{"formula": "AlAs(110) (F-43m)/Ba2MgWO6(100) (Fm-3m), coincidence cell 3", "xc": "r²SCAN+rVV10 with HSE06 band edges", "valence offset (film less substrate) [eV]": 3.22, "conduction offset (film less substrate) [eV]": 0.915}
{"formula": "ScPO4(100) (I41/amd)/TiO2(110) (P42/mnm)", "xc": "r²SCAN+rVV10 with HSE06 band edges", "valence offset (film less substrate) [eV]": -1.47, "conduction offset (film less substrate) [eV]": 1.86}
{"formula": "Pca21 ZrO2(210) on P63mc ZnO(11-20)", "xc": "r²SCAN+rVV10 with HSE06 band edges", "valence offset (film less substrate) [eV]": -0.181, "conduction offset (film less substrate) [eV]": 2.80}
{"formula": "SnO2(100) (P42/mnm)/TeO3(10-11) (R-3c)", "xc": "r²SCAN+rVV10 with HSE06 band edges", "valence offset (film less substrate) [eV]": 0.135, "conduction offset (film less substrate) [eV]": -0.159}
{"formula": "Pmc21 ScAlN2(110) [wurtzite (10-10)] on F-43m ZnSe(110)", "xc": "r²SCAN+rVV10 with HSE06 band edges", "valence offset (film less substrate) [eV]": -0.368, "conduction offset (film less substrate) [eV]": 1.50}
{"formula": "AlN(10-10) (P63mc)/SiB3(110) (Imma)", "xc": "r²SCAN+rVV10 with HSE06 band edges", "valence offset (film less substrate) [eV]": -2.26, "conduction offset (film less substrate) [eV]": 1.19}
{"formula": "GdTaO4(001) (P2/c)/AlInP2(112) (P-4m2) [zincblende (110)]", "xc": "r²SCAN+rVV10 with HSE06 band edges", "remark": "4f levels left out", "valence offset (film less substrate) [eV]": -3.23, "conduction offset (film less substrate) [eV]": 0.187}
{"formula": "CdO(100) (Fm-3m)/SrSi6N8(100) (Imm2)", "xc": "r²SCAN+rVV10 with HSE06 band edges", "valence offset (film less substrate) [eV]": -0.467, "conduction offset (film less substrate) [eV]": -4.03}
{"formula": "AlAs(110) (F-43m)/InS(010) (Pnnm)", "xc": "r²SCAN+rVV10 with HSE06 band edges", "valence offset (film less substrate) [eV]": 0.150, "conduction offset (film less substrate) [eV]": 0.243}
{"formula": "RbF(100) (Fm-3m)/NaInSe2(10-14) (R-3m)", "xc": "r²SCAN+rVV10 with HSE06 band edges", "valence offset (film less substrate) [eV]": -3.48, "conduction offset (film less substrate) [eV]": 2.48}
{"formula": "Na2O(110) (Fm-3m)/BaCu2O2(001) (I41/amd), coincidence cell 2", "xc": "r²SCAN+rVV10 with HSE06 band edges", "valence offset (film less substrate) [eV]": -0.827, "conduction offset (film less substrate) [eV]": 0.181}
{"formula": "Fm-3m RbCl(100) on Fm-3m CaO(100)", "xc": "r²SCAN+rVV10 with HSE06 band edges", "valence offset (film less substrate) [eV]": -2.49, "conduction offset (film less substrate) [eV]": -1.51}